DFT results

1. Ta2Hf2CN3 (P-3m1, trigonal): DFT-r2SCAN calculated VBM–CBM gap 0.0 eV
2. CuTiHf (P4/nmm, tetragonal), (100) surface plane, 7.6 Å film: v2-sregTM calculated VBM–CBM gap 0.0 eV